Relaxed structures from a DFT study of Ti on Mg's site next to a vacancy of Mg in MgO (Fm-3m)

They can include metastable forms, forms that only their symmetry keeps from distorting, and reference structures, such as a clean host or a free molecule. Many lattices were held, and may come from another functional. Learned potentials proposed many of the starting structures, and made any amorphous part.

A supercell with the defect (78 Mg, 80 O and 1 Ti atoms, charge +2, net moment 2 μB), relaxed in HSE06:
159
Lattice="4.2038 8.4076 -8.4076 8.4076 8.4076 4.2038 8.4076 -8.4076 4.2038" pbc="T T T"
O 6.277 6.307 -6.326
Mg 6.3 8.406 -6.319
Mg 4.202 6.307 -6.174
O 8.411 2.102 -4.206
Mg 10.505 2.108 -4.209
Mg 4.207 4.196 -4.183
O 6.303 4.209 -4.205
Mg 8.408 4.199 -4.213
O 10.507 4.205 -4.207
Mg 12.609 4.209 -4.198
O 4.203 6.308 -4.171
Mg 6.309 6.305 -4.193
O 8.402 6.32 -4.211
Mg 10.514 6.301 -4.211
O 12.606 6.304 -4.201
O 6.31 8.404 -4.201
Mg 8.405 8.415 -4.239
O 10.498 8.41 -4.204
Mg 12.609 8.389 -4.196
O 8.409 10.5 -4.202
Mg 10.505 10.514 -4.211
O 10.521 12.616 -4.21
Mg 12.611 12.579 -4.171
Mg 8.41 6.297 -2.157
Mg 6.317 0.008 -2.1
O 8.419 0.005 -2.103
Mg 10.512 0 -2.108
O 12.61 -0.029 -2.12
O 2.1 2.097 -2.11
Mg 4.206 2.101 -2.095
O 6.313 2.109 -2.098
Mg 8.412 2.105 -2.107
O 10.51 2.102 -2.101
Mg 12.607 2.105 -2.104
O 14.703 2.091 -2.106
O 4.208 4.202 -2.094
Mg 6.304 4.207 -2.102
O 8.409 4.217 -2.099
Mg 10.513 4.208 -2.108
O 12.604 4.201 -2.097
Mg 14.704 4.198 -2.102
O 16.797 4.193 -2.103
O 6.311 6.317 -2.092
O 10.505 6.316 -2.098
Mg 12.606 6.301 -2.098
O 14.702 6.309 -2.102
Mg 16.771 6.303 -2.099
Mg 10.523 8.404 -2.131
O 12.595 8.412 -2.088
Mg 14.707 8.412 -2.1
Mg 8.409 10.521 -2.117
O 10.512 10.504 -2.097
Mg 12.611 10.505 -2.096
O 14.704 10.514 -2.106
Mg 10.506 12.616 -2.107
O 12.609 12.632 -2.106
Mg 14.719 12.614 -2.105
O 8.409 8.422 -2.013
O 8.409 6.445 -0.1
Mg 6.313 -2.1 0
O 8.416 -2.101 -0.009
Mg 10.502 -2.1 0.018
O 2.076 -0.009 -0.019
Mg 4.216 0.004 -0.004
O 6.315 0.006 0
Mg 8.411 -0.013 -0.013
O 10.513 0.001 0.005
Mg 12.607 0.012 0.016
Mg 2.104 2.107 -0.005
O 4.207 2.102 0.001
Mg 6.31 2.11 0.002
O 8.41 2.124 0.03
Mg 10.507 2.109 0.002
O 12.605 2.098 0.002
Mg 14.709 2.103 -0.005
Mg 4.194 4.202 0.002
O 6.331 4.222 0.011
Mg 8.409 4.223 -0.03
O 10.486 4.22 0.01
Mg 12.619 4.202 -0.001
O 14.712 4.199 0.001
Mg 16.804 4.202 -0.002
Mg 6.293 6.271 0.047
Mg 10.523 6.271 0.043
O 12.608 6.318 -0.002
Mg 14.715 6.304 0.001
O 16.802 6.306 0.009
Mg 18.878 6.3 -0.045
O 10.392 8.398 0.011
Mg 12.652 8.405 0.006
O 14.719 8.413 -0.001
Mg 16.809 8.412 0
O 18.943 8.399 -0.017
Mg 10.526 10.538 0.005
O 12.601 10.499 -0.001
Mg 14.719 10.514 0.001
Ti 8.409 8.322 0.089
O 8.408 8.509 1.964
Mg 6.3 -4.199 2.102
O 8.408 -4.204 2.087
Mg 10.515 -4.2 2.108
Mg 4.205 -2.104 2.092
O 6.306 -2.104 2.1
Mg 8.406 -2.109 2.104
O 10.51 -2.104 2.107
Mg 12.615 -2.105 2.117
O 4.2 0.003 2.09
Mg 6.297 -0.016 2.094
O 8.406 -0.03 2.103
Mg 10.514 -0.016 2.105
O 12.619 0.007 2.124
Mg 14.699 -0.002 2.078
Mg 8.407 1.97 2.102
Mg 4.196 2.106 2.095
O 6.333 2.122 2.102
O 10.482 2.121 2.105
Mg 12.613 2.107 2.104
O 14.721 2.087 2.111
Mg 6.264 4.247 2.107
O 8.407 4.214 2.105
Mg 10.549 4.247 2.107
O 12.628 4.192 2.103
Mg 14.718 4.201 2.098
O 16.822 4.196 2.107
O 6.204 6.3 2.108
O 10.609 6.3 2.108
Mg 12.656 6.304 2.105
O 14.722 6.308 2.103
Mg 16.815 6.309 2.094
O 18.946 6.305 2.083
Mg 10.525 8.366 2.137
O 12.613 8.414 2.09
Mg 8.407 -8.377 4.185
O 8.405 -6.311 4.192
O 10.504 -4.205 4.203
Mg 10.498 -2.107 4.205
O 12.611 -2.089 4.203
O 10.495 0.004 4.204
Mg 12.569 -0.002 4.211
O 14.832 -0.01 4.216
O 16.818 2.008 4.188
O 8.403 2.107 4.184
Mg 10.51 2.106 4.202
O 12.619 2.089 4.202
Mg 14.698 2.128 4.207
O 10.496 4.209 4.196
Mg 12.619 4.205 4.205
O 14.73 4.195 4.202
Mg 16.817 4.233 4.196
O 18.912 4.201 4.202
O 8.407 6.301 4.194
Mg 10.549 6.3 4.158
O 12.629 6.307 4.21
O 12.611 0.006 6.293
Mg 14.698 -0.042 6.341
Mg 12.612 2.103 6.306
O 14.716 2.096 6.295
Mg 16.815 2.159 6.315
O 12.607 4.206 6.3
